Computed values

| formula | space group | functional | Ta-site bond length averaged over the 8 nearest neighbours [angstrom] |
|---|---|---|---|
| monoclinic TaMo₇ intermetallic | P2/m | DFT-PBE | 2.766 |
| monoclinic TaW₄ intermetallic | C2/m | DFT-PBEsol | 2.760 |
| monoclinic tungsten tantalum sulfide (WTaS₄) | P2/m | PBE+D3(BJ) | 2.653 |
| WTa7 | P2/m | DFT-PBEsol | 2.829 |
| W3Ta | P2/m | DFT-PBE | 2.784 |